rutile (titania), Hᵢ–Ga(Ti), charge -1, spin 1/2, about C1 symmetry, nucleus: Ti with 6 O at 1.95 to 2.04 Å, with the most spin by DD-PBE0 on HSE06 geometries (remark: hardly checked against measurements for such a metal; much of the isotropic part may be the PAW potential's error; the orbital term is left out, and may be large) => ⁴⁷Ti isotropic hyperfine coupling constant 21.7 MHz